First-principles data

Calculations on the loss of fluorine from Al(N(CH₃)₂)2F* to form Al(N(CH₃)₂)2* and F* on aluminum-terminated Al₃Ti(110) with harmonic transition-state theory on r2SCAN+rVV10//rev-vdW-DF2 (remark: the same calculation in rev-vdW-DF2 missed its lab check on barriers) yield a lg(k_fwd/s⁻¹) at 200 °C of 5.9, a lg(k_fwd/s⁻¹) at 300 °C of 7.2, a lg(k_fwd/s⁻¹) at 400 °C of 8.1, a 300 °C reverse rate constant per site at unit coverages, log10(k/s⁻¹) of 11.1 and a log10 of the reactive uptake coefficient per gas-surface collision at T = 300 °C of 0.0.

Calculations on H at an interstitial site complexed with H at an interstitial site in rutile titanium dioxide in P4₂/mnm, tetragonal (charge +2, C1 symmetry, local vibrational mode: the 3rd highest of 4, a bend or wag of H across its bond to O) with r²SCAN (remark: the perfect host has unstable modes in r2SCAN) yield a change in harmonic vibrational frequency on ¹⁸O labelling of one ¹⁶O lying 0.98 Å from the H of the defect of -1.7 cm^-1.

With HSE06 ΔSCF on r2SCAN+rVV10 geometries, we obtain for a C atom (in C13H17HfO; bonded to 3 H and O) of the adsorbed product of the step O-H* + Hf(MeCp)2Me(OMe) → O-Hf(MeCp)2(OMe)* + CH4 on (0001)-oriented α-Al₂O₃ with its surface hydroxylated to 15.3 bridging OH per nm² (coverage 0.73 per nm²) (remark: not checked against measurements; the product may have lower forms) a core-level C 1s binding-energy shift (relative to C bonded to 3 H and O in gaseous Hf(MeCp)2Me(OMe)) of -1.19 eV.

Calculations on the etch step (*NH)2(*O)SiF + HF(g) + H2O(g) → (*NH)(*O)SiF2 + *NH2 + H2O(g) (HF breaking the Si-N back bond, with H2O as the proton's relay) on non-crystalline Si₂N₂O with functional groups at areal densities of 1.7 nm⁻² (NH₂), 3.4 nm⁻² (OH) and 3.4 nm⁻² (NH) (at the Si that starts bonded to F at 1.59, O at 1.64, N at 1.69 and N at 1.71 Å, whose 1.71 Å bond breaks, 1.18 nm² cell) with r2SCAN+rVV10 (remark: its edge-sharing tetrahedra may be unusually reactive; one patch of a glass that a learned potential made; one site of one small amorphous model; the surface is metastable, as it has a lower form) yield a vacuum-aligned highest occupied level of the product slab, free of gaseous products of -5.51 eV, an E_LUMO of the reacted slab (E_vac = 0, any gas product removed) of -1.11 eV and an outward surface dipole change per cell from before to after the step, with any gas-phase product removed of 0.02 e Å.

Calculations on bare Al(111) following nitrogen adsorption, 4.8 × 10¹⁴ cm⁻² N added (0.83 nm² cell) with r2SCAN+rVV10 (remark: a rebuilt layer, which a real surface needn't reach; this method missed its lab check on level shifts) yield a Φ of 4.08 eV and a change in surface work function compared with the surface before modification of -0.10 eV.

With r²SCAN, we obtain for an O atom (neighbours Zn at 1.93 Å (which has 4 O), Zn at 1.97 Å (3 O), In at 2.18 Å (5 O), In at 2.34 Å (5 O); 2.77 Å from the defect) at an O vacancy (charge 0; the missing O was bonded to 2 In and 1 Zn; nearest metals Zn at 1.7 Å, In at 1.7 Å, In at 2.1 Å, In at 3.2 Å and In at 3.4 Å) in amorphous In-Zn oxide (In:Zn = 1:1) (remark: not checked against measurements; a learned potential made the glass; with the core hole its sign may differ) an initial-state O 1s binding energy relative to the average for oxygen in the defect-free film of 0.37 eV and an initial-state contribution to the O 1s binding energy shift, referenced to the same atom with no defect present of 0.52 eV.

Calculations on an O atom (bonded to 4 In at 2.16 to 2.29 Å) in amorphous indium zinc oxide with an atomic In:Zn ratio of 5:1 (defect-free, quenched sample 2) with LAK on r2SCAN geometries (remark: such values missed their lab check; a learned potential made the glass; the sign means little, as η is near 1) yield a ¹⁷O quadrupolar coupling constant C_Q of -1.31 MHz.

With HSE06-D3(BJ)//r2SCAN+rVV10, we obtain for the reaction O-H* + Hf(NO3)4 → O-Hf(NO3)3* + HNO3 on amorphous SiO₂ with 4.1 OH/nm² (1.45 nm² cell) (remark: r2SCAN+rVV10 missed its lab check on barriers; one patch of a glass that a learned potential made; the slab has a lower form) a reaction barrier from the adsorbed state of 1.09 eV and an apparent activation energy relative to the separated reactants of -0.35 eV.